Calculated properties

aqueous [Sn(HPO4)(OH)4(H2O)]²⁻, octahedral, singlet, ligand bound by 1 phosphoryl O, protonated at phosphoryl O; ligand, in any protonation state: phosphate by B3LYP-D4/C-PCM with no outer waters => bond length from Sn to the ligand's phosphoryl O 2.112 Å, shortest bond length from Sn to hydroxide 2.043 Å, longest bond length from Sn to hydroxide 2.073 Å, bond length from Sn to water 2.273 Å